compound, space group, system, method, result
monoclinic gallium(III) oxide, -, "Ge_{Ga}–Ti_{Ga} pair, charge +1, spin 1/2, on the Ga site with 4 O at a mean 1.84 Å and the Ga site with 6 O at a mean 2.00 Å, about C1 symmetry, nucleus: Ga with 4 O at 1.82 to 1.88 Å, 3.32 Å from the atom with the most spin", HSE06, quadrupole coupling eQVzz/h of ⁶⁹Ga 24.5 MHz; field-gradient asymmetry η 0.79; net spin on the atom (in its Voronoi cell) 0.003 electrons; net s spin on the atom (in its PAW sphere) 0.002 electrons; net p spin on the atom (in its PAW sphere) 0.001 electrons
wurtzite GaN, P63mc, "As on N's site next to Mn on Ga's site, charge +2, spin 1, about C3v symmetry, nucleus: Ga with 4 N at 1.93 to 1.95 Å, 5.82 Å from the atom with the most spin, mean of 6 alike", DD-PBE0 on HSE06 geometries, quadrupole coupling eQVzz/h of ⁶⁹Ga -6.67 MHz; net spin on the atom (in its Voronoi cell) 0.001 electrons